compound & symmetry & system & method & remark & result \\
\hline
amorphous Al$_2$SiO$_5$ network & - & reaction Si-O + H2 → Si-H + H-O of one molecule with one Si-O bond, minimum over the sampled bonds of this type & PBE0-D3(BJ) on r²SCAN+rVV10 geometries & barely checked against measurements; a learned potential made the glass; probably about 0.2 eV too low, to judge by coupled cluster on molecules; the search is unsure in glasses with a metal; the attacked bond doesn't fully break & saddle-point energy (isolated molecule + pristine glass taken as zero) 1.42 eV \\
gas-phase dissociative electron attachment e⁻ + YCp2(SiH3) → YCp(SiH3) + Cp⁻ & - & - & PBE0-D3(BJ)//ωB97X-D3(BJ) & not checked against measurements & reaction threshold energy from thermochemistry at 0 K 2.89 eV \\
aqueous equilibrium [Cu(C3H4N2)2]⁺ + C3H4N2 ⇌ [Cu(C3H4N2)3]⁺ & - & ligand, in any protonation state: imidazole & r²SCAN-D4/SMD//B3LYP-D4 with no outer waters & the same calculation in ωB97M-V/SMD missed its lab check; the method's mean absolute error on like measurements is 10.1 log units & log K for binding at 25 °C -1.2 \\
outward hopping of N at the Si termination of PtSi(011) & - & axes b < a < c, 1.3 N atoms/nm², from its most stable site 2.37 to 4.73 Å deep to that up to 2.37 Å deep & r²SCAN+rVV10 + harmonic transition-state theory on rescaled rev-vdW-DF2 geometries and vibrations & not checked against measurements & log10 of the rate coefficient in 1/s at 200 °C 2.5; log10 of the rate coefficient in 1/s at 300 °C 4.4; log10 of the rate coefficient in 1/s at 400 °C 5.7 \\
atomic H on Rh (211) pre-dosed with MeCp at 2.2 nm⁻² & - & periodic surface cell of 1.78 square nanometres & optB88-vdW//rev-vdW-DF2 & the same calculation in rev-vdW-DF2 missed its lab check on clean surfaces & formation energy E$_f$ with respect to gaseous H$_2$ -0.45 eV \\
MgZn3Se4 & P-43m & Ga on Mg's site, an ordered alloy & r²SCAN with HSE06 band edges & a further charge may be stable; this method missed its lab check & highest stable charge state 1 e; lowest stable charge state 0.00 e \\
cation-deficient wurtzite AlN with 2.08% of cation sites vacant to compensate Hf on 6.25% of cation sites & - & (0001) film, -2% biaxial strain, one Al$_{44}$Hf$_3$N$_{48}$ SQS, lowest-barrier unconstrained switching path found, 48 f.u. & HSE06 on r²SCAN+rVV10 geometries & - & calculated band gap (at the transition state) 3.74 eV \\
amorphous oxide with a metal composition of In:Ga:Zn = 4:1:1 & - & nearest metal to an H on metal at an O vacancy holding one H (charge +1) & LAK ΔSCF on r²SCAN geometries & not checked against measurements; a learned potential made the glass; without the cell's charged background, about 0.2 eV higher per unit of positive charge; some sites include a lasting rearrangement of the glass & avg. ΔBE(In 3d) (14 In sites, vs. mean In BE of the defect-free film) 0.19 eV; ΔE$_B$(In 3d) relative to the In average in the defect-free film (minimum of 14 In sites) -0.09 eV; In 3d binding energy minus its mean over In atoms in the defect-free film, highest of 14 sites where the atom in question is In 0.54 eV; site-averaged indium 3d core-electron binding energy shift (ΔCEBE) for the 6 sites bonded to 4 oxygen and 1 hydrogen atoms, relative to the indium mean in the defect-free film 0.18 eV; site-averaged indium 3d core-electron binding energy shift (ΔCEBE) for the 8 sites bonded to 5 oxygen and 1 hydrogen atoms, relative to the indium mean in the defect-free film 0.20 eV \\
gallium zinc oxide (amorphous, 5 Ga per 1 Zn) & - & O atom (bonded to 3 Ga; 2.77 Å from the defect) at interstitial H (charge -1; as a hydroxyl; nearest metals Ga at 2.5 Å, Ga at 2.5 Å, Ga at 2.5 Å, Zn at 2.6 Å and Ga at 3.2 Å) & HSE06 on r²SCAN geometries & such values missed their lab check; a learned potential made the glass; metals trap two of the electrons & ¹⁷O quadrupole coupling constant (C_Q) 2.85 MHz \\
reaction Cu(hfac)2(g) + Al(CH3)3(g) → CuAl(s) + 7/4 Hhfac(g) + 3/4 CH3CCH(g) + 3/2 CH3F(g) + 1/2 CO(g) & - & Hhfac: hexafluoroacetylacetone (enol), hfac: hexafluoroacetylacetonate & ωB97M(2) with measured sublimation enthalpies and rev-vdW-DF2's formation energy of the solid & the same calculation in ωB97M-V missed its lab check & 298 K reaction enthalpy 0.84 eV \\
bare Pt(110) slab & - & recoil ejection of Pt from the surface, Pt PKA (outermost, 7 Pt–Pt bonds to the surface), E$_{PKA}$ = 6.973 eV at 0° to the outward normal, 0.87 nm² cell, 0 K, 1 trajectory & r²SCAN molecular dynamics & - & Pt height change z(22.17 fs) − z(0) 0.57 Å; Pt height change z(41.23 fs) − z(0) 1.01 Å; Pt height change z(67.28 fs) − z(0) 1.55 Å; Pt height change z(98.28 fs) − z(0) 2.08 Å; Pt height change z(128.06 fs) − z(0) 2.50 Å; Pt height change z(176.06 fs) − z(0) 3.04 Å \\
a free-standing (211) film of 5 cation layers cut from antipolar orthorhombic (Pbca) ZrO2 & - & indexed on a 10.1 × 5.3 × 5.1 Å cell, at +3% biaxial strain, bare & r²SCAN on r²SCAN+rVV10 geometries & not checked against measurements; it may have no barrier to the lower form; only metastable & surface formation energy (mean of both faces, relative to the equally strained crystal) 1.31 J/m2; relative energy (unstrained monoclinic P21/c bulk taken as zero) 492.1 meV per cation; absolute vacuum-level difference between the two surfaces 0.00 eV \\
cobalt monoaluminide & Pm-3m & randomly distributed substitutional Al on Co sites, defect concentration 6.1 per 100 sites overall, 12% on the Co sublattice, FM starting configuration, frozen lattice, orientationally averaged, 1/ρ = 1/ρ_↑ + 1/ρ_↓ & PBEsol + Kubo-Greenwood & spin mixing could raise it & residual electrical resistivity 73.1 μΩ·cm; ratio of residual resistivity ρ$_0$ to defect content 12 μΩ cm per % of sites \\
the reactant complex of the gas-phase protolysis ReCl5 + HN(CH3)2 → Re(N(CH3)2)Cl4 + HCl & - & triplet & ωB97M-V//ωB97X-D3(BJ) (ωB97X-V for some structures) & not checked against measurements; strong spin-orbit coupling is left out & 298 K enthalpy referenced to the isolated reactants -133.1 kJ mol⁻¹ \\
S/W(110) & - & S at its most stable site, 1.8 atoms/nm² & rev-vdW-DF2 & this method missed its lab check on pure metals & E$_{ads}$(S) vs. H$_2$S(g) − H$_2$(g) (exothermic if < 0) -3.16 eV \\
isolated Pd adatom on H-terminated 4H-SiC(0001) (one H per topmost Si) & - & - & transition-state theory on rev-vdW-DF2 with r²SCAN+rVV10's prefactor & the same calculation in r2SCAN+rVV10 missed its lab check on barriers & k$_{hop}$ per path along the easiest direction (T = 25 °C) 1.3e+09 s⁻¹; k$_{hop}$ per path along the easiest direction (T = 100 °C) 6.1e+09 s⁻¹; k$_{hop}$ per path along the easiest direction (T = 250 °C) 3.4e+10 s⁻¹; k$_{hop}$ per path along the easiest direction (T = 400 °C) 8.7e+10 s⁻¹ \\